DFT results

Compound	System	Functional	Remark	Site-projected s spin magnetisation (PAW sphere) [electrons]	α minus β p-electron population in the atom's PAW sphere [electrons]	d-orbital spin population in the atom's PAW sphere [electrons]
a-InGaZnO (In:Ga:Zn = 2:1:3)	Zn atom (neighbours O at 1.92, 1.95, 1.96 and 2.03 Å; nearest metal Zn at 2.87 Å; 4.13 Å from the defect) at an O vacancy (charge +1; the missing O was bonded to 1 In and 2 Zn; nearest metals Zn at 1.5 Å, In at 2.0 Å, Zn at 2.6 Å, Zn at 3.3 Å and Zn at 3.4 Å)	LAK on r²SCAN geometries	a learned potential made the glass; it may ionize in a larger cell; this form is never the stable one in HSE06	0.006	0.006	0.004